DFT results

| Formula | Space group | Case | Theory | Result |
|---|---|---|---|---|
| BePdS2 | P-4m2 | - | Boltzmann equation in r2SCAN | isotropic average of the lattice thermal conductivity at 300 K at the r2SCAN level 30.6 W/(m K) |
| Ra2SiO4 | Pnma | temperature: 300 | Boltzmann equation in r2SCAN | isotropic average of the lattice thermal conductivity at 300 K at the r2SCAN level 1.14 W/(m K); smallest principal value of the lattice thermal conductivity tensor at 300 K from the Boltzmann transport equation with r²SCAN 0.98 W/(m K); r2SCAN Boltzmann-transport lattice thermal conductivity anisotropy (highest/lowest direction) at 300 K 1.32; mean relative phonon linewidth at 300 K (BTE, r2SCAN) 4.5 %; fractional contribution of intermode tunnelling to κph at T = 300 K from the phonon Boltzmann equation in r2SCAN 21 % |
| chalcopyrite CuAlS2 | I-42d | temperature: 300 | Boltzmann equation in r2SCAN | isotropic average of the lattice thermal conductivity at 300 K at the r2SCAN level 7 W/(m K); smallest principal value of the lattice thermal conductivity tensor at 300 K from the Boltzmann transport equation with r²SCAN 6.88 W/(m K); r2SCAN Boltzmann-transport lattice thermal conductivity anisotropy (highest/lowest direction) at 300 K 1.03; mean relative phonon linewidth at 300 K (BTE, r2SCAN) 2.4 %; fractional contribution of intermode tunnelling to κph at T = 300 K from the phonon Boltzmann equation in r2SCAN 2 % |
| Zn3WN4 | I-42m | temperature: 300 | Boltzmann equation in r2SCAN | isotropic average of the lattice thermal conductivity at 300 K at the r2SCAN level 42.2 W/(m K); smallest principal value of the lattice thermal conductivity tensor at 300 K from the Boltzmann transport equation with r²SCAN 41.74 W/(m K); r2SCAN Boltzmann-transport lattice thermal conductivity anisotropy (highest/lowest direction) at 300 K 1.03; mean relative phonon linewidth at 300 K (BTE, r2SCAN) 0.6 %; fractional contribution of intermode tunnelling to κph at T = 300 K from the phonon Boltzmann equation in r2SCAN 0.0 % |
| LuYSc2O6 | Pmn21 | temperature: 300 | Boltzmann equation in r2SCAN | isotropic average of the lattice thermal conductivity at 300 K at the r2SCAN level 2.49 W/(m K) |
| RbNb(PO4)2 | R-3 | temperature: 300 | Boltzmann equation in r2SCAN | isotropic average of the lattice thermal conductivity at 300 K at the r2SCAN level 1.3 W/(m K); smallest principal value of the lattice thermal conductivity tensor at 300 K from the Boltzmann transport equation with r²SCAN 0.57 W/(m K); r2SCAN Boltzmann-transport lattice thermal conductivity anisotropy (highest/lowest direction) at 300 K 2.93; mean relative phonon linewidth at 300 K (BTE, r2SCAN) 4.6 %; fractional contribution of intermode tunnelling to κph at T = 300 K from the phonon Boltzmann equation in r2SCAN 22 % |
| half-Heusler TiCoAs | F-43m | temperature: 300 | Boltzmann equation in r2SCAN | isotropic average of the lattice thermal conductivity at 300 K at the r2SCAN level 36.1 W/(m K) |
| CsCdSb | P63/mmc | temperature: 300 | Boltzmann equation in r2SCAN | isotropic average of the lattice thermal conductivity at 300 K at the r2SCAN level 1.17 W/(m K) |
| Cs2ThO3 | C2/m | temperature: 300 | Boltzmann equation in r2SCAN | isotropic average of the lattice thermal conductivity at 300 K at the r2SCAN level 1.04 W/(m K) |
| pyrite-type ZnO2 | - | - | Boltzmann equation in r2SCAN | isotropic average of the lattice thermal conductivity at 300 K at the r2SCAN level 12.86 W/(m K) |
| OsPTe | P21/c | temperature: 300 | Boltzmann equation in r2SCAN | isotropic average of the lattice thermal conductivity at 300 K at the r2SCAN level 32.6 W/(m K); smallest principal value of the lattice thermal conductivity tensor at 300 K from the Boltzmann transport equation with r²SCAN 29.78 W/(m K); r2SCAN Boltzmann-transport lattice thermal conductivity anisotropy (highest/lowest direction) at 300 K 1.21; mean relative phonon linewidth at 300 K (BTE, r2SCAN) 0.3 %; fractional contribution of intermode tunnelling to κph at T = 300 K from the phonon Boltzmann equation in r2SCAN 0.0 % |
| Sm3TaO7 | C2221 | temperature: 300 | Boltzmann equation in r2SCAN | isotropic average of the lattice thermal conductivity at 300 K at the r2SCAN level 3.02 W/(m K); smallest principal value of the lattice thermal conductivity tensor at 300 K from the Boltzmann transport equation with r²SCAN 2.18 W/(m K); r2SCAN Boltzmann-transport lattice thermal conductivity anisotropy (highest/lowest direction) at 300 K 1.91; mean fractional phonon linewidth ⟨Γ/ω⟩ at T = 300 K from r²SCAN 3.3 %; fractional contribution of intermode tunnelling to κph at T = 300 K from the phonon Boltzmann equation in r2SCAN 19 % |